Computed values

- a-InGaZnO4 obtained at a quenching rate of 3 K ps⁻¹, O atom (neighbours Ga at 1.81 Å (which has 4 O), Zn at 2.01 Å (4 O), In at 2.13 Å (5 O); 2.88 Å from the defect) at an O vacancy (charge 0; the missing O was bonded to 1 In and 2 Ga; nearest metals Ga at 1.5 Å, Ga at 1.7 Å, In at 2.4 Å, In at 3.2 Å and Ga at 3.6 Å): r²SCAN ΔSCF (remark: not checked against measurements; a learned potential made the glass) O 1s XPS binding energy shift vs. the mean over O atoms in the defect-free film -0.10 eV